Simulation summary

Compound & Symmetry & Theory & Result \\
\hline
RhNiHfSc & #216 & r²SCAN & ħω_p (intraband, unscreened) 5.76 eV; lowest plasmon frequency 12.28 eV; plasmonic figure of merit −ε′/ε″ at 633 nm 0.12; solar absorptance α$_{s}$ (opaque) 43 %; visible light transmission (VLT) through a 10 nm film 45 %; average interband contribution to Im(ε) in the 800–2500 nm range 17 \\
Gd2OS2 & P21/c & r²SCAN & elastic constant C$_{11}$ 144 GPa; elastic constant C$_{12}$ 68.4 GPa; elastic constant C$_{13}$ 52.4 GPa; elastic constant C$_{22}$ 153 GPa; elastic constant C$_{23}$ 76.2 GPa; elastic constant C$_{33}$ 153 GPa \\
C10H13ClN4O & Cc & r²SCAN+rVV10 shifted to the HSE06 gap & static refractive index n(0) 1.79; high-frequency dielectric constant 3.21; index of refraction at 589 nm 1.85; long-wavelength Δn 0.145; birefringence Δn at 589 nm 0.164; Abbe no. 18 \\
TiMn$_{2}$Na$_{2}$Se$_{6}$ & #12 & r²SCAN & conduction-band effective mass 1.90 m_e \\